## LaInZnTeSe2 [Pm]
r2SCAN results
incompressibility: 21 GPa

## LaNiO3 [R-3c], V substituting for Ni, 1 in 8
r2SCAN results
spin polarisation near the Fermi level: 90.85 %
total magnetic moment per cell: 9 Bohr magnetons
largest atomic spin magnetic moment: 1.390 Bohr magnetons